{"formula": "dissociation of adsorbed Ti(CH₃) into adsorbed Ti and adsorbed CH₃ on the mixed N/Ti-terminated TiN(100) surface", "xc": "r²SCAN+rVV10//rev-vdW-DF2", "remark": "the same calculation in rev-vdW-DF2 missed its lab check", "activation energy (Ea) relative to the adsorbed reactant state [eV]": 1.23}
{"formula": "normal Si-Si bond with added oxygen near the Si(001)/SiO₂ interface in model 3", "case": "located in Si, interface 1 at a distance of 1.6 Å", "xc": "r2SCAN", "remark": "one site in one model; not checked against measurements", "oxygen binding energy (positive when bound, relative to the free atom) for a charge-conserving reaction at q = +1 [eV]": 6.99, "oxygen binding energy (positive when bound, relative to the free atom) for a charge-conserving reaction at q = 0 [eV]": 7.21, "binding energy Eb with respect to a free O atom (EF at the Si VBM, Eb > 0 if bound) [eV]": 7.21, "dissociation energy to release a free O atom with the Fermi level at midgap of Si (positive if bound) [eV]": 7.21, "energy required to remove O as a free atom with EF at the bottom of the Si conduction band [eV]": 7.21}
{"formula": "amorphous Al2O3 with 7.2 OH per nm²", "case": "reaction O-H* + InMe3 → O-InMe2* + CH4 (InMe3 = trimethylindium), 1.11 nm² cell", "xc": "r²SCAN+rVV10", "remark": "one patch of a glass that a learned potential made; the slab has a lower form", "Bader charge on the reacting H atom in the transition state [e]": 0.47, "Bader charge on the reacting In atom in the transition state [e]": 1.40, "Bader charge on the reacting C atom in the transition state [e]": -0.49}
{"formula": "zinc blende AsIn", "sg": "F-43m", "case": "Ge_In center", "xc": "DD-RSH-CAM", "remark": "this method missed its lab check", "maximum stable charge state [e]": 1, "lowest thermodynamically stable charge state [e]": 0.00}
{"formula": "gas-phase reaction Ba(thd)2 → Ba(thd) + thd", "case": "thd: 2,2,6,6-tetramethyl-3,5-heptanedionato", "xc": "PBE0-D3(BJ)", "remark": "not checked against measurements", "bond dissociation energy at 298 K (as an enthalpy) [kJ mol⁻¹]": 468.3, "reaction entropy change at 298 K, 1 bar [J/(mol K)]": 211}
{"formula": "reaction CH3NCH* → CH3N* + CH* on Si/Ti-terminated C54-TiSi2(131) (axes a < b < c)", "xc": "r²SCAN+rVV10//rev-vdW-DF2", "remark": "not checked against measurements", "ΔE_rxn (species adsorbed separately) [eV]": -1.05}
{"formula": "elementary step MoOI₄* → MoI₄* + O* on Si-terminated MoSi₂(10-11) (hexagonal phase)", "xc": "harmonic transition-state theory on rev-vdW-DF2", "remark": "this method missed its lab check on barriers; the saddle has no imaginary mode on a rigid slab; further bonds break past the saddle", "lg(k_fwd/s⁻¹) at 200 °C": 9.5, "lg(k_fwd/s⁻¹) at 300 °C": 10.0, "lg(k_fwd/s⁻¹) at 400 °C": 10.3, "log10 of the reactive sticking coefficient at 300 °C": 0.0}
{"formula": "hexafluorobutadiene adsorbed on dried amorphous SiO2, with strained, exposed Si and 1.4 free OH per nm²", "case": "coverage 0.69 per nm², reacted: 1 of its C on 1 O, 1 of its C on 1 Si, inserted into a surface bond, and in the surface 1 Si-O bond opened", "xc": "RPBE-D3//r²SCAN+rVV10", "remark": "the same calculation in r2SCAN+rVV10 missed its lab check; one small patch, and a learned potential made the glass; the surface is metastable, as it has a lower form; other products may be lower", "E_ads for reactive adsorption from the gas phase (negative if exothermic) [eV]": -1.52}
{"formula": "gas-phase dissociative electron attachment e⁻ + HfCp(NMe2)3 → Hf(NMe2)3 + Cp⁻", "xc": "B2GP-PLYP-D3(BJ)//ωB97X-D3(BJ)", "remark": "not checked against measurements", "thermochemical onset at 0 K [eV]": 2.68}
{"formula": "reaction HCl* → Cl* + H* on Si-terminated ZrSi2(021) (axes c < a < b)", "xc": "rev-vdW-DF2", "remark": "the saddle is mainly another motion than the bond's breaking", "breaking Cl-H bond distance at the TS [angstrom]": 1.30, "magnitude of the imaginary vibrational wavenumber at the saddle point, slab kept rigid [cm-1]": 155, "transition-state net Bader charge of the adsorbate [e]": -0.04}
{"formula": "dissociative ionization of gaseous Fe(C₂H₄)(CO)₄ to Fe(CO)₄⁺ + C₂H₄ + 2e⁻ by electron impact", "xc": "r²SCAN-D4//ωB97X-D3(BJ)", "remark": "not checked against measurements; the double hybrid and the other functionals disagree; a ground state's spin is unsure", "thermochemical onset at 0 K [eV]": 9.12}
{"formula": "Ru", "sg": "P6₃/mmc", "case": "[10-10] compression with full transverse and shear relaxation", "xc": "r2SCAN", "length of the most stretched Ru–Ru bond at 0% compressive strain [angstrom]": 2.704, "length of the most stretched Ru–Ru bond at 0.8% compressive strain [angstrom]": 2.710, "length of the most stretched Ru–Ru bond at 2% compressive strain [angstrom]": 2.720, "length of the most stretched Ru–Ru bond at 4% compressive strain [angstrom]": 2.738, "length of the most stretched Ru–Ru bond at 6% compressive strain [angstrom]": 2.761, "length of the most stretched Ru–Ru bond at 8% compressive strain [angstrom]": 2.792}
{"formula": "anatase TiO₂:Te (1 Te_Ti per 16 f.u.)", "case": "P-4m2 symmetry, no external stress, undistorted anatase cell axes, a ≤ b", "xc": "LDA", "remark": "the same calculation in r2SCAN+rVV10 missed its lab check; functionals give different space groups", "soft-mode frequency (E ∥ a) [cm-1]": 235, "ω_soft (E ∥ b) [cm-1]": 235, "soft-mode wavenumber along c [cm-1]": 333}
{"formula": "aqueous-phase oxidation of GeH(SiH₃)(OH)-SiH₃ (a model cluster for SiGe) with H₂O₂ at the Ge-Si bond", "case": "3 additional explicit water molecules, 1 M etchant, stepwise oxidation", "xc": "ωB97M-V/SMD//B3LYP-D4", "remark": "this method missed its lab check", "product complex (PC) electronic energy relative to infinitely separated reactants [kJ mol⁻¹]": -492.5}
{"formula": "electron-induced dipolar dissociation of gaseous SiH₂(NH₂) into H⁻ and SiH(NH₂)⁺", "xc": "ωB97M-V//ωB97X-D3(BJ)", "remark": "not checked against measurements", "thermochemical onset at 0 K [eV]": 9.76}
{"formula": "H-covered Si(001)-2×1", "case": "reaction H* + H* → H2(g) (recombinative desorption) with one atom from each of two neighbouring top atoms that aren't dimerised (SiH-H and SiH-H), 2.36 nm² cell", "xc": "transition-state theory on ωB97M-V//r²SCAN+rVV10 with a CCSD(T) cluster correction", "remark": "r2SCAN+rVV10 missed its lab check on barriers; a lower path may exist", "log10 of the rate coefficient for crossing the barrier, in s⁻¹, at 400 °C": -8.7, "log10 of the rate coefficient for crossing the barrier, in s⁻¹, at 600 °C": -3.7, "log10 of the rate coefficient for crossing the barrier, in s⁻¹, at 800 °C": -0.5, "log10 of the rate coefficient for crossing the barrier, in s⁻¹, at 1000 °C": 1.7}